First-principles data

amorphous InGaZnO4 (cooled at 3 K/ps), In atom (bonded to 5 O at 2.05 to 2.27 Å), defect-free, quenched sample 8 | r²SCAN (remark: such values missed their lab check, which had only other elements; a learned potential made the glass) | quadrupole coupling C_Q of ¹¹⁵In 384 MHz | field-gradient asymmetry η 0.26